Calculated properties

Compound; Space group; Theory; Result
Fe6Ga2C; P4/mmm; r²SCAN; "interband ε2 (0.5 eV) 45; interband ε2 (0.75 eV) 44; interband ε2 (1 eV) 38; interband ε2 (1.25 eV) 32; interband ε2 (1.5 eV) 23; interband ε2 (2 eV) 20"
Y2CuAg; P4/mmm; r²SCAN; "interband ε2 (0.5 eV) 72; interband ε2 (0.75 eV) 51; interband ε2 (1 eV) 30; interband ε2 (1.25 eV) 13; interband ε2 (1.5 eV) 7.2; interband ε2 (2 eV) 6.4"
Zr2InC MAX phase; -; r²SCAN; "interband ε2 (0.5 eV) 21; interband ε2 (0.75 eV) 22; interband ε2 (1 eV) 27; interband ε2 (1.25 eV) 18; interband ε2 (1.5 eV) 19; interband ε2 (2 eV) 18"
YZr2Ti2; P4/mbm; r²SCAN; "interband ε2 (0.5 eV) 43; interband ε2 (0.75 eV) 35; interband ε2 (1 eV) 36; interband ε2 (1.25 eV) 37; interband ε2 (1.5 eV) 31; interband ε2 (2 eV) 27"
Ca2PdPt3As4; P-4m2; r²SCAN; "interband ε2 (3 eV) 8.4; interband ε2 (5 eV) 6.7"
Nb2VZn; P4/mmm; r²SCAN; "interband ε2 (3 eV) 28; interband ε2 (5 eV) 11"
MgCo2Ge; Fm-3m; r²SCAN; "interband ε2 (3 eV) 8.4; interband ε2 (5 eV) 9.6"
Ca2ScRh5Si2; P4/mbm; r²SCAN; "interband ε2 (0.5 eV) 77; interband ε2 (0.75 eV) 49; interband ε2 (1 eV) 28; interband ε2 (1.25 eV) 20; interband ε2 (1.5 eV) 18; interband ε2 (2 eV) 13"
Sr3PdPt6B2; R-3m; r²SCAN; "interband ε2 (3 eV) 11; interband ε2 (5 eV) 6.0"
Cu6ZnGa2; C2/m; r²SCAN; "interband ε2 (3 eV) 9.9; interband ε2 (5 eV) 7.3"
HfIr6Zn5; Cmmm; r²SCAN; "interband ε2 (3 eV) 14; interband ε2 (5 eV) 8.5"
SrPtSb; P-6m2; r2SCAN+rVV10; "interband ε2 (3 eV) 9.6; interband ε2 (5 eV) 6.0"
TaNiPd2; Pmmn; r²SCAN; "interband ε2 (3 eV) 24; interband ε2 (5 eV) 9.6"
Ca4AgZn3; R-3m; r²SCAN; "interband ε2 (0.5 eV) 56; interband ε2 (0.75 eV) 12; interband ε2 (1 eV) 5.9; interband ε2 (1.25 eV) 4.0; interband ε2 (1.5 eV) 3.4; interband ε2 (2 eV) 5.1"
CaMg4Ir; Pmma; r²SCAN; "interband ε2 (3 eV) 8.9; interband ε2 (5 eV) 3.7"
Ni5GeP2; Immm; r²SCAN; "interband ε2 (3 eV) 8.7; interband ε2 (5 eV) 9.6"
Mg4Pt2AgAu; R-3m; r²SCAN; "interband ε2 (0.5 eV) 89; interband ε2 (0.75 eV) 40; interband ε2 (1 eV) 28; interband ε2 (1.25 eV) 22; interband ε2 (1.5 eV) 15; interband ε2 (2 eV) 14"
LaMg3Cu; P21/m; r²SCAN; "interband ε2 (0.5 eV) 109; interband ε2 (0.75 eV) 69; interband ε2 (1 eV) 52; interband ε2 (1.25 eV) 35; interband ε2 (1.5 eV) 28; interband ε2 (2 eV) 17"
MgRu2Sn; P4/mmm; r²SCAN; "interband ε2 (3 eV) 12; interband ε2 (5 eV) 6.8"
Cu2Au4Zn; I4/mmm; r²SCAN; "interband ε2 (0.5 eV) 51; interband ε2 (0.75 eV) 51; interband ε2 (1 eV) 34; interband ε2 (1.25 eV) 18; interband ε2 (1.5 eV) 12; interband ε2 (2 eV) 8.5"
NdPd2Si2; I4/mmm; r²SCAN; "interband ε2 (0.5 eV) 37; interband ε2 (0.75 eV) 39; interband ε2 (1 eV) 27; interband ε2 (1.25 eV) 19; interband ε2 (1.5 eV) 13; interband ε2 (2 eV) 8.9"
Ca2InSn; P21/m; r²SCAN; "interband ε2 (0.5 eV) 3.8; interband ε2 (0.75 eV) 4.4; interband ε2 (1 eV) 8.0; interband ε2 (1.25 eV) 11; interband ε2 (1.5 eV) 16; interband ε2 (2 eV) 20"
Y2Sc3S7; C2/m; r²SCAN; "interband ε2 (3 eV) 1.0; interband ε2 (5 eV) 7.5"
MgHfRhZn; F-43m; r²SCAN; "interband ε2 (3 eV) 13; interband ε2 (5 eV) 13"